formula; symmetry; theory; D_calc [g cm⁻³]; measured
alpha-cobalt; P63/mmc; DFT-r2SCAN; 9.21; density = 8.85 g/cm³ (α, hexagonal, 293 K)
Y2NiPt3Ga4; P-4m2; DFT-r2SCAN; 10.2; -